## tetragonal hafnium silicate in I4$_{1}$/amd, (Si$_{\mathrm{Hf}}$ + V$_{\mathrm{O}}$) complex, charge 0, atom: Si with 5 O at 1.71 to 1.92 Å and 1 Si at 2.54 Å, part of the defect
PBEsol ΔSCF on r²SCAN geometries results
remark: such values missed their lab check; the frozen core may make Si's shifts 10 to 20% too large
change in silicon 2p binding energy from its perfect-crystal value: 1.89 eV

## SiO$_{2}$/strained-Si$_{0.75}$Ge$_{0.25}$(001) (in-plane lattice constant of Si), Si atom (bonded to 3 Si at 2.33 to 2.34 Å and 1 Ge at 2.37 Å; 2.6 Å from the defect's centre; 8.9 Å into the Si0.75Ge0.25 from the interface) at interstitial H (charge -1; 8.9 Å into the Si0.75Ge0.25 from the interface) in a stack
HSE06 ΔSCF results
remark: atoms' shifts narrowly missed their lab check; one small model of the interface; the alloy is an ordered stand-in; the frozen core made Si's shifts 12% too large in test molecules
E$_{B}$(Si 2p) − ⟨E$_{B}$⟩(Si 2p inside defect-free Si$_{0.75}$Ge$_{0.25}$): -0.53 eV

## SiO$_{2}$/GaN stack with interfaces on the polar GaN faces, Si atom (bonded to 4 O at 1.61 to 1.63 Å; 2.9 Å from the defect's centre; 5.3 Å into the amorphous SiO2 from the interface at the N face (000-1) of GaN) at an O vacancy (charge +2; 2.7 Å into the amorphous SiO2 from the interface at the N face (000-1) of GaN) in a stack
r²SCAN ΔSCF on HSE06 geometries results
remark: atoms' shifts narrowly missed their lab check; one small model of the interface; the frozen core made Si's shifts 12% too large in test molecules
Si 2p BE shift (reference: mean peak position inside the amorphous SiO$_{2}$, defect absent): 0.60 eV

## SiO$_{2}$ on (1$\bar{1}$00) 4H-SiC, Si atom (bonded to 3 O at 1.66 to 1.71 Å and 1 Si at 2.48 Å; 1.3 Å from the defect's centre; 5.4 Å into the amorphous SiO2 from the interface) at an O vacancy (charge 0; 5.4 Å into the amorphous SiO2 from the interface) in a stack
r²SCAN ΔSCF on HSE06 geometries results
remark: atoms' shifts narrowly missed their lab check; one small model of the interface; the frozen core made Si's shifts 12% too large in test molecules
Si 2p core-level shift relative to the same atom in the defect-free structure: -0.79 eV

## SiO$_{2}$/Si(001), Si atom (bonded to 1 F at 1.58 Å and 3 O at 1.60 to 1.63 Å; bonded to the added F; 1.9 Å into the amorphous SiO2 from the interface) at a regular Si-Si bond with added 2 F (charge 0; 1.1 Å into the amorphous SiO2 from the interface) in a stack
PBEsol ΔSCF on HSE06 geometries results
remark: atoms' shifts narrowly missed their lab check; one small model of the interface; atoms move off their sites; the frozen core made Si's shifts 12% too large in test molecules
Si 2p core-level shift relative to the same atom in the defect-free structure: 1.25 eV
Si 2p core-level shift in the initial-state approximation, with respect to the same atom in the absence of the defect: 0.42 eV
ΔE$_{B}$^final(Si 2p), screening term only, vs. the same atom without the defect: 0.83 eV

## pseudomorphic Si0.5Ge0.5 on Si(001), Si atom (bonded to 2 Si at 2.36 to 2.50 Å and 1 Ge at 2.40 Å; 2.0 Å from the defect's centre; 3.5 Å into the Si0.5Ge0.5 from the interface) at a Si vacancy (charge 0; 4.9 Å into the Si0.5Ge0.5 from the interface) in a stack
PBEsol ΔSCF on HSE06 geometries results
remark: atoms' shifts narrowly missed their lab check; one small model of the interface; the frozen core made Si's shifts 12% too large in test molecules
Si 2p core-level shift relative to the same atom in the defect-free structure: 0.06 eV
Si 2p core-level shift in the initial-state approximation, with respect to the same atom in the absence of the defect: 0.46 eV
ΔE$_{B}$^final(Si 2p), screening term only, vs. the same atom without the defect: -0.40 eV

## orthorhombic Hf0.5Zr0.5O2(100) on amorphous SiO2, Si atom (bonded to 4 O at 1.56 to 1.66 Å; 3.5 Å from the defect's centre; 0.9 Å into the amorphous SiO2 from the interface) at an O vacancy with 2 Al in place of Hf and Zr beside it (charge +2; 1.2 Å into the orthorhombic Hf0.5Zr0.5O2 from the interface) in a stack
HSE06 ΔSCF results
remark: atoms' shifts narrowly missed their lab check; one small model of the interface; the alloy is an ordered stand-in; the frozen core made Si's shifts 12% too large in test molecules
Si 2p BE shift (reference: mean peak position inside the amorphous SiO$_{2}$, defect absent): 0.57 eV

## HfO$_{2}$/SiO$_{2}$ on strained Si$_{0.75}$Ge$_{0.25}$(001) lattice-matched in plane to Si, Si atom (bonded to 4 O at 1.60 to 1.67 Å; 2.7 Å from the defect's centre; 2.4 Å into the amorphous SiO2 from the Si0.75Ge0.25/SiO2 interface at the channel's lower face) at interstitial H (charge +1; 2.8 Å into the amorphous SiO2 from the SiO2/HfO2 interface nearest the channel's lower face) in a stack
r²SCAN ΔSCF on HSE06 geometries results
remark: atoms' shifts narrowly missed their lab check; one small model of the interface; the alloy is an ordered stand-in; the frozen core made Si's shifts 12% too large in test molecules; includes this model's interface dipole
E$_{B}$(Si 2p) − ⟨E$_{B}$⟩(Si 2p inside defect-free Si$_{0.75}$Ge$_{0.25}$): 4.99 eV